Calculated properties

Hf2Ti3VN6 [Pm], F substituting for N (next to 2 Hf, 2 Ti and 2 V), 1 in 12 by PBEsol (remark: doubtful: the cell isn't fully relaxed) -> substitution energy -0.24 eV
RhCu2Se4 [P2/m, no. 10], neutral vacancy on the Se sublattice (next to 2 Cu and 2 Rh), 28-atom cell, from the pure elements by PET-OMat-S (machine-learned potential) -> defect formation energy 1.74 eV
W3V4 (0 0 1) [I4/mmm, no. 139], 10.6 Å film by optB88-vdW -> density of states within about 0.2 eV of the Fermi level 1.357 states/eV per atom
ordered AlAs0.8P0.2 [I-4, no. 82] by HSE06 (remark: doubtful) -> mean electron mass 0.31 m_e
Hf2CSb [R-3m], (11-20) surface, 10.1 Å film by r²SCAN -> surface energy 1.72 J/m2
Fe2Pt3Al [Cmmm], (010) surface, 17.5 Å film by vdW-DF-C09 -> work function 4.79 eV
Y2Ge2Bi [P4/mbm, no. 127], neutral vacancy on the Y sublattice, 30-atom cell by PBEsol -> density of states within about 0.4 eV of the Fermi level 0.467 states/eV per atom
Sr2BaO3 (1 0 0) [Immm, no. 71], 3.7 Å film by PBEsol -> electron affinity 1.20 eV
NbTe3, Zr incorporated on the Nb sublattice in a sheet, 1 in 8 by PBEsol (remark: doubtful) -> work function 4.85 eV
Bi2LaLi2Na [C2/m, no. 12], neutral vacancy on the Li sublattice, 24-atom cell, from the pure elements by SCAN+rVV10 (remark: doubtful: it includes the strain energy of another functional's geometry) -> defect formation energy 1.39 eV
Mg7CuO8 [P4/mmm], neutral Mg vacancy (site 1 of 4), 32-atom cell by PBEsol+DMFT (remark: doubtful: the result may owe much to the strain of another method's geometry) -> largest lasting moment of a d shell in the paramagnet 0.000 μB, largest instantaneous moment of a d shell 0.851 μB
Ga2MgTe4 [C2, no. 5] by PBEsol -> volume 31.5 Å³/atom